Computed values

CaMgGeCl₆ (P4₂nm)
functional: r²SCAN+rVV10
effective mass of electrons in the (001) plane: 0.50 m0

Nd7O5(SeO3)4Cl3 (P-1)
functional: r2SCAN meta-GGA
electron effective mass me* (7° off the b-axis): 2.3 m0
me* at 7° from the (100) plane normal: 15 m0
electron m* at 2° relative to the c axis: 24 m0

EuAg₂GeSe₄ (I222)
functional: r²SCAN+rVV10
effective mass of electrons along the crystallographic a axis: 0.38 m0
electron effective mass along c: 0.38 m0
electron effective mass me* along the b direction: 0.47 m0

Rb₂PrErTe₄ (P2/m)
functional: r²SCAN+rVV10
electron effective mass me* along the b direction: 0.40 m0
conduction-band effective mass at 7° from the a axis: 0.50 m0
me* at 7° from the ab-plane normal: 0.81 m0

KLiZnCl₄ (P2₁/m)
functional: r²SCAN+rVV10
me* at 9° from the ab-plane normal: 0.45 m0
electron effective mass me* along the b direction: 0.49 m0
conduction-band effective mass at 9° from the a axis: 0.56 m0

C₄H₁₄Li₂O₁₂P₄ (C2/c)
functional: r²SCAN+rVV10
electron m* at 5° relative to the c axis: 0.55 m0
me* at 5° from the (100) plane normal: 0.86 m0
electron effective mass me* along the b direction: 0.90 m0

VSe4 (C2/c)
functional: r²SCAN+rVV10
electron effective mass me* along the b direction: 0.20 m0
electron effective mass me* at 12° to [101]: 1.5 m0
electron m* at 23° relative to the c axis: 2.9 m0

K₂TlIrBr₆ (R3̄)
functional: r²SCAN+rVV10
effective mass of electrons in the (001) plane: 0.51 m0
electron effective mass along c: 0.85 m0